Simulation summary

the gas-phase dissociative electron attachment e⁻ + GeHI → GeI⁻ + H / PBE0-D3(BJ)//ωB97X-D3(BJ) (remark: not checked against measurements) / thermodynamic energy threshold E_thr at 0 K 1.11 eV
Mo in Im-3m, free-standing 3.94 nm thick (100) film, 25 atomic layers, 300 K, current along [001] / RPBE on rescaled r²SCAN geometries (remark: not checked against measurements) / conductance per unit width in the ballistic limit (Fermi energy shifted by -0.2 eV) 40.3 G₀/nm / conductance per unit width in the ballistic limit (Fermi energy shifted by -0.1 eV) 43.7 G₀/nm / conductance per unit width in the ballistic limit (Fermi energy shifted by +0.1 eV) 41.7 G₀/nm / conductance per unit width in the ballistic limit (Fermi energy shifted by +0.2 eV) 45.4 G₀/nm
α-cristobalite SiO2(101) surface with 4.9 single silanol groups per nm², band of the O-H stretch of OH bonded to Si (2 modes per cell) at the reacting site before the step Hf-O-H* + HfCl4 → Hf-O-HfCl3* + HCl (earlier: HfCl4 binds at O-H and loses Cl as HCl, then H2O replaces the grafted group's Cl with OH, releasing HCl (three times)), 1.6 nm² cell / r²SCAN+rVV10 (remark: such values missed their lab check in r2SCAN+rVV10) / position of the band's lowest-lying mode in the harmonic approximation 3777 cm^-1 / ω_harm (highest mode of the band) 3795 cm^-1 / harmonic wavenumber ν̃ probed by a surface-normal electric field 3791 cm^-1 / harmonic wavenumber for an electric field parallel to the surface 3784 cm^-1
silicon-I, Au_{Si}–B_{Si}, charge +1, spin 1/2, about C3v symmetry, nucleus: Si with 3 Si at 2.35 to 2.37 Å and 1 Au at 2.51 Å, 4.09 Å from the atom with the most spin, mean of 3 alike / DD-PBE0 on HSE06 geometries (remark: sensitive to the k-mesh; rough, as it's sensitive to the k-mesh; the isotropic part lacks core polarization) / A_iso(²⁹Si) -13.5 MHz / ²⁹Si dipolar hyperfine coupling T (A∥ = a_iso + 2T) -4.10 MHz
amorphous InGaZnO4 (cooled at 270 K/ps), H atom (of a hydroxyl; nearest O at 0.975 and 2.21 Å; its O has Zn at 2.08 Å (which has 5 O), Zn at 2.11 Å (4 O), In at 2.19 Å (5 O)) at interstitial H (charge +1; as a hydroxyl; nearest metals Zn at 2.5 Å, Zn at 2.5 Å, In at 2.7 Å, Ga at 3.0 Å and Ga at 3.0 Å) / HSE06 on r²SCAN geometries (remark: such values missed their lab check, which had only other elements; a learned potential made the glass) / ²H quadrupole coupling C_Q (eQV_zz/h) 0.271 MHz / ηQ 0.04
shorted PbTiO3 FeCAP (P4mm phase, (001) orientation) with RuO2-terminated SrRuO3(001) on both sides, 17 cation planes thick, ending in PbO, at -1% biaxial strain, cubic perovskite SrRuO3 strained to fit the film, abrupt single-domain model / HSE06 band edges on the r²SCAN+rVV10 line-up (remark: this method missed its lab check; sensitive to spin; carriers spilled into the film in r2SCAN+rVV10, so barriers and fields reflect a pinned band edge, not the interface) / n-type Schottky barrier with polarisation pointing away from the interface 1.92 eV / n-type Schottky barrier with polarisation pointing towards the interface 0.38 eV / hole Schottky barrier height with polarization pointing away from the interface 0.99 eV / hole barrier height for polarization directed toward the interface 2.53 eV
lone Cd atom on substrate-free pristine single-layer graphene, where it lands / r²SCAN+rVV10 / Cd Bader charge 0.03 e / Cd magnetic moment (Hirshfeld) 0.00 μB / total spin moment of the cell 0 μB / minimum Cd–C distance 3.62 Å
vacuum-separated HfO2 (101) slab containing 8 cation planes and constructed from the non-centrosymmetric orthorhombic structure (space group Pca2_1), polar axis c, at +3% biaxial strain, bare / one-shot HSE06 on r²SCAN+rVV10 orbitals and geometries (remark: this method missed its lab check; it may have no barrier to the lower form; only metastable; the k-mesh can miss a band edge) / IP (bulk VBM, P⁺ surface) 6.59 eV / bulk-based ionization potential (IP) of the negative polar face 8.04 eV
copper dialuminide in I4/mcm, bound Cl–vacancy pair, with the vacancy on the Al site, / r2SCAN (remark: not checked against measurements) / log10 of the vacancy concentration per host atom required to trap 50% of the Cl at 100 °C -21.8 / log10 of the vacancy concentration per host atom required to trap 50% of the Cl at 400 °C -12.5 / log10 of the vacancy concentration per host atom required to trap 50% of the Cl at 800 °C -8.2
gaseous Al(NCO)2, name: bis(isocyanato)aluminium / r²SCAN-D4//ωB97X-D3(BJ) (remark: not checked against measurements) / IE_v 8.70 eV / adiabatic ionization energy (AIE) 7.75 eV / electron affinity (vertical) 1.62 eV / EA (adiabatic) 2.13 eV / VDE of the anion 2.67 eV
gas-phase abstraction Ir(acac)(CO)2 + NH2 → Ir(CH3C(O)CHC(CH2)O)(CO)2 + NH3, acac: acetylacetonate / PW6B95-D3(BJ)//ωB97X-D3(BJ) (remark: the same calculation in ωB97M-V missed its lab check on transition metals' reaction enthalpies) / enthalpy change of the reaction at 298 K -57.7 kJ mol⁻¹
Ru(0001)-(2×2) with 0.25 ML of O in hcp sites, Si atom (in HISi; bonded to H and I, and to O and Ru of the surface) of reacted SiH2I2 (split into HISi (on O and Ru), H (on Ru) and I (on Ru)), coverage 0.99 per nm² / PBEsol ΔSCF on r²SCAN+rVV10 geometries (remark: not checked against measurements; other products may be lower) / Si 2p3/2 CLS (reference: Si bonded to 2 H and 2 I in SiH2I2 gas, adsorbate-free surface WF added) -2.57 eV
C2H4/hydroxylated anatase TiO2(001), terminal OH density 4.7 nm⁻², coverage 0.78 per nm², intact / rev-vdW-DF2//r²SCAN+rVV10 (remark: not checked against measurements; the real surface's reconstruction is left out) / adsorption energy (negative if bound) -0.35 eV
interstitial F at the coincidence interface of tetragonal MoSi2(110) with β-Si3N4(0001), one solute atom per 0.53 nm², matched at 3:1 surface cells, rotated by 29.9°, Si3N4 strained by 3.1% and 2.8% / RPBE (remark: the same calculation in r2SCAN missed its lab check; an idealized interface, with no sites tried inside the Si3N4; the fracture surfaces are metastable) / Rice-Wang change in work of separation per solute atom, solute on the MoSi2 fracture surface (negative if embrittling) -1.47 eV
clean copper (111) versus OH-terminated amorphous SiO2 (4.1 OH/nm²), initial uptake of trimethylaluminium after the inhibitor acetic acid (100 Pa; a layer with a one-molecule gap in each cell wherever it stays), precursor at 10 Pa / transition-state theory on optB88-vdW//r²SCAN+rVV10 (no better than guessing on published processes) (remark: r2SCAN+rVV10 missed its lab check on sticking probabilities; first steps on ideal surfaces, not a film's selectivity; one patch of a glass that a learned potential made; the slab has a lower form; this approach missed its lab check on selectivity; uptake on Cu(111) is rough; uptake on SiO2 may be too low) / log10(R_Cu(111)/R_SiO2) for uptake at 150 °C -1.0
C2H5* fragmentation step giving CH3* + CH2* on a NiSi(111) slab with an Ni/Si mixed termination / optB88-vdW//rev-vdW-DF2 (remark: not checked against measurements) / reaction energy for separately adsorbed reactants and products -0.31 eV
Ir(111)-(2×2) with 0.25 ML of O in fcc sites, N atom (in C6H19N3Si; bonded to 2 C and Si) of reacted SiH(NMe2)3 (rearranged), coverage 0.98 per nm² / r²SCAN on r²SCAN+rVV10 geometries (remark: other products may be lower; the hole is probably overscreened in this small cell) / N Bader charge (core-hole state, incl. hole charge) -1.33 e / adsorbate's uptake of Bader electrons in response to core ionisation (overstates the charge transfer) 0.43
C in Fd-3m, Cd on C's site, charge +1, 3 unpaired electrons, no free-carrier scattering / PBEsol (partly with r²SCAN force constants) + T-matrix and Boltzmann transport (remark: the same calculation in r2SCAN missed its lab check on dopants that give free carriers; leaves out scattering by the defect's spin or reorientation; from a small supercell, whose images affect the defect strongly) / critical defect concentration for a 10% drop in κL at room temperature 1.4e+18 cm⁻³ / critical defect concentration for a 50% drop in κL at room temperature 2e+19 cm⁻³
pristine (110) facet of W, ordered monolayer of the alkyne C14H26 (R-C≡CH → RCC* + ½ H2, R = dodecyl), 4.04 molecules per nm², 2 per cell / BEEF-vdW on rev-vdW-DF2 geometries (remark: not checked against measurements) / monolayer formation energy per molecule from the uncoated substrate and the vapor (negative values favorable) -4.14 eV / work function of the surface without the monolayer 5.07 eV
gas-phase protolysis IrCp(CO)2 + CH3OH → Ir(CH3O)(CO)2 + CpH / ωB97X-D3(BJ) / Δ‡S at 298 K and 1 bar (singlet PES, referenced to separated reactants) -166.1 J/(mol K) / zero-point energy correction to the activation enthalpy from separated reactants (singlet pathway) -8.1 kJ mol⁻¹
Pca2₁ Hf0.5Zr0.5O2 with 6.25% Er on cation sites, compensated by vacancies on 1.56% of O sites, stress-free, one quasi-random Hf15Zr15Er2O63 cell, single domain, axis 1 the long one and 3 along the polarization as counted from fluorite / r2SCAN (remark: not checked against measurements) / piezoelectric strain coefficient d33 -1.6 pm/V / piezoelectric strain coefficient d31 -2.8 pm/V / piezoelectric strain coefficient d32 -2.5 pm/V / piezoelectric strain coefficient d15 -3.0 pm/V / piezoelectric strain coefficient d24 7.6 pm/V / d33,f (clamped film, along c) -3.24 pm/V
amorphous Al2O3 surface at a coverage of 7.2 OH per nm², surface Al atom (bonded to 5 O, and to O of the adsorbate; 1.9 Å below the adsorbate-free surface's top heavy atom) beside intact adsorbed benzaldehyde, coverage 0.90 per nm² / r²SCAN ΔSCF on r²SCAN+rVV10 geometries (remark: its lab check passed, but had no case like this; one small patch, and a learned potential made the glass; the surface is metastable, as it has a lower form; its calibration, in a metal, may not carry over) / BE(Al 2p3/2) relative to E_vac of the surface prior to adsorption (single-line experimental calibration) 79.99 eV
single Ir atom on free-standing graphene with a six-atom vacancy (one ring removed) whose 6 edge atoms are each terminated by one H, where it lands / r²SCAN+rVV10 / Ir Bader charge 0.11 e / Ir magnetic moment (Hirshfeld) 0.76 μB / total spin moment of the cell 1 μB / minimum Ir–C distance 2.06 Å
non-crystalline Al3Hf, melt-quenched, atoms at rest / LDA + Kubo-Greenwood on PBEsol geometries (remark: the same calculation in r2SCAN missed its lab check on glasses; a learned potential made the glass) / ρ_res 135 uOhm cm